Computed values

At the DFT (PBEsol) level, the (110) face of tetragonal Ru<sub>5</sub>Si<sub>4</sub>Ti (No. 123) (6.2 Å film) shows a calculated band gap of 0.00 eV.
At the DFT (PBEsol) level, cubic HfO<sub>8</sub>Sr<sub>6</sub> (No. 225) shows an atomic volume of 17.1 A^3/atom.
At the HSE06 hybrid DFT level, a (100) film of Ir<sub>2</sub>Ti<sub>2</sub>Y (about 8 Å thick (on the ordered crystal's own axes), with Co for the outermost Ir) shows a N(E) within ~0.2 eV of E<sub>F</sub> of 0.734 states/eV per atom.
According to r2SCAN meta-GGA, the (110) face of orthorhombic AuLa<sub>2</sub>Rh<sub>2</sub> (No. 65) (11.4 Å film) has an E<sub>surf</sub> of 1.16 J/m^2.
At the r2SCAN meta-GGA level, tetragonal Au<sub>3</sub>Pt (No. 139) shows an atomic volume of 16.9 A^3/atom.
At the r2SCAN meta-GGA level, a V<sub>S</sub><sup>×</sup> center (3-fold site) in rhombohedral PdPt<sub>4</sub>S<sub>8</sub> (No. 166) (26-atom cell) shows a N(E) within ~0.4 eV of E<sub>F</sub> of 0.341 states/eV per atom.
At the r2SCAN+D3(BJ) level, a W<sub>Mo</sub> center in hexagonal MoNbS<sub>2</sub>Se<sub>2</sub> (No. 187) (1 in 4) (remark: doubtful: the cells may differ in a second way, such as a distortion that only some of them made, so their differences needn't come from the stated change) shows a N(E) within ~0.4 eV of E<sub>F</sub> of 0.432 states/eV per atom.
At the DFT (PBEsol) level, triclinic As<sub>2</sub>Pd<sub>8</sub>Sn (No. 2) shows a N(E) within ~0.4 eV of E<sub>F</sub> of 0.405 states/eV per atom.
At the DFT (PBEsol) level, the (11-20) face of rhombohedral Ir<sub>3</sub>Sn<sub>2</sub>Ti<sub>2</sub> (No. 160) (8.8 Å film) shows a work function of 4.35 eV.
According to DFT (PBEsol), trigonal AgAl<sub>2</sub>Au<sub>2</sub>Ca (No. 164) has a formation energy of -0.54 eV/atom.
At the evGW@r2SCAN level, a Pb<sub>i</sub><sup>×</sup> center in rhombohedral BrIPb (No. 166) (24-atom cell) shows a calculated energy separation between the highest filled and lowest empty states of 1.760 eV.
According to r2SCAN+rVV10+SOC, a sheet of HfSnPtS6 (P312) (2 layers) has a VBM depth below vacuum of 6.78 eV.
At the rVV10 level, BiInTeS2 (Pm) shows an atomic volume of 28.2 A^3/atom.
At the HISS level, a neutral Mg-on-Zn antisite (site 1 of 2) in MgCdZn4O6 (P3) (36-atom cell) shows a calculated maximum gap around the Fermi energy of 3.598 eV and a calculated energy separation between the highest filled and lowest empty states of 3.598 eV.
According to vdW-DF-cx, the (010) surface of Sc2Te3 (Immm) (11.5 Å film) (remark: doubtful: it includes the strain energy of another functional's geometry) has an E<sub>surf</sub> of 0.45 J/m^2.
According to r2SCAN+D4, the (100) surface of Mg2CuInS4 (I-42m) (14.0 Å film) has a VBM depth below vacuum of 5.14 eV.
According to WC, the (11-20) face of trigonal Cu<sub>2</sub>Se<sub>2</sub>Sr (No. 164) (4.1 Å film) has an E<sub>vac</sub> − E<sub>CBM</sub> of 2.67 eV.
According to HSE06 hybrid DFT, In3Al4P6As (Cm) has a calculated maximum gap around the Fermi energy of 2.161 eV and a calculated energy separation between the highest filled and lowest empty states of 2.161 eV.
According to r2SCAN meta-GGA, the (010) surface of V3C (Pnma) (6.5 Å film) has an avg. NN distance r<sub>NN</sub> of 1.996 angstrom, a film thickness measured between the outermost atomic centers of 5.431 angstrom and a shortest nearest-neighbor distance of 1.955 angstrom.
According to DFT (PBEsol), the (110) face of cubic F<sub>6</sub>FeFr<sub>3</sub> (No. 225) (6.8 Å film) has an E<sub>surf</sub> of 0.15 J/m^2.
According to DFT-LDA, Sc7NaC6 (P1) (closely spaced dopants) (remark: doubtful: it includes the strain energy of another functional's geometry) has a pair binding energy (negative = bound) of 0.343 eV.
According to HSE06 hybrid DFT, the (110) face of orthorhombic CuMoO<sub>4</sub> (No. 63) (9.6 Å film) (remark: doubtful) has an E<sub>surf</sub> of 2.11 J/m^2.
At the HSE06+D3 level, CoAsO4 (C2/m) shows an atomic volume of 10.5 A^3/atom.
According to GAM, a V<sub>Cd</sub><sup>×</sup> center (site 4 of 4) in trigonal Cd<sub>4</sub>Hg<sub>3</sub>MgS<sub>8</sub> (No. 156) (48-atom cell, from the pure elements) (remark: doubtful: it includes the strain energy of another functional's geometry) has a ΔE<sub>f</sub> of 3.87 eV.
At the DFT (PBEsol) level, the (100) face of tetragonal Ag<sub>3</sub>SiTe<sub>4</sub> (No. 121) (15.4 Å film) shows an E<sub>surf</sub> of 0.41 J/m^2.
According to DFT-LDA, the (11-20) face of rhombohedral CCdN<sub>2</sub> (No. 166) (8.8 Å film) has a calculated band gap of 2.09 eV.
At the HSE06 hybrid DFT level, the (100) surface of In2CuAsTe2 (I-4m2) (8.7 Å thick) (remark: doubtful: it includes the strain energy of another functional's geometry) shows an E<sub>surf</sub> of 0.40 J/m^2.
At the r2SCAN meta-GGA level, a Cd<sub>Ag</sub> center in hexagonal Ag<sub>2</sub>Au<sub>3</sub>Bi<sub>3</sub> (No. 193) (1 in 8) shows a N(E) within ~0.4 eV of E<sub>F</sub> of 0.365 states/eV per atom.
At the HISS level, the (100) face of barite-type BF<sub>4</sub>K (13.0 Å film) (remark: doubtful: it includes the strain energy of another functional's geometry) shows an E<sub>surf</sub> of 0.21 J/m^2.
According to BLYP, the (100) surface of TiSi2C3 (Imm2) (9.4 Å film) has a VBM depth below vacuum of 4.17 eV.
At the r2SCAN meta-GGA level, a neutral La-on-Ca antisite in CaLa3Se4 (Pm-3m) (32-atom cell, from the pure elements) shows a ΔE<sub>f</sub> of -0.15 eV.
According to r2SCAN meta-GGA, monoclinic KSe<sub>4</sub>SiY (No. 4) (remark: doubtful) has a hole effective mass (harmonic mean over directions) of 1.389 mₑ.